Computed values

Calculations on ScNbO4 (P-4m2, tetragonal) (at 4 GPa) with PBE yield a lowest Γ-point phonon frequency excluding acoustic modes (imaginary reported as negative) of -143.3 cm-1.

With PBE, we obtain for SnSiGe2 (P-4m2) (+2.4% uniaxial strain along [001]) a lowest Γ-point phonon frequency excluding acoustic modes (imaginary reported as negative) of 48.34 cm-1.

With LDA, we obtain for LiZnF3 (Pnma, orthorhombic) a lowest Γ-point phonon frequency excluding acoustic modes (imaginary reported as negative) of -83.60 cm-1.

With PBE, we obtain for InAlP2 (P-4m2) (+0.5% uniaxial strain along [110]) a lowest Γ-point phonon frequency excluding acoustic modes (imaginary reported as negative) of 101.6 cm-1.

Calculations on Pb2SnTiO6 (P4mm, tetragonal) with MACE-MPA-0 (machine-learned potential) yield a lowest Γ-point phonon frequency excluding acoustic modes (imaginary reported as negative) of 26.05 cm-1.

With LDA, we obtain for In2AlAs2Sb (Imm2, orthorhombic) (+2% uniaxial strain along [001]) a lowest Γ-point phonon frequency excluding acoustic modes (imaginary reported as negative) of 45.75 cm-1.

With LDA, we obtain for Ba3NSb (Pm-3m) (on the lattice of Sr3NSb) a lowest Γ-point phonon frequency excluding acoustic modes (imaginary reported as negative) of -374.5 cm-1.

With MACE-MPA-0 (machine-learned potential), we obtain for Sc2InAlO6 (R3) a lowest Γ-point phonon frequency excluding acoustic modes (imaginary reported as negative) of 160.3 cm-1.